DFT results

Crystal  Functional  Pt-C distance to the leaving ligand in the reactant [Å]  Total Wiberg-Mayer bond order to the leaving ligand  Relaxed force constant of the bond that breaks [N/m]  Bader charge on the leaving ligand in the reactant [e]  Electronic dissociation energy to unrelaxed fragments [kJ/mol]
gas-phase reaction Pt(CO)4 → Pt(CO)3 + CO  PBE0-D3(BJ)  1.951  0.67  211  -0.08  158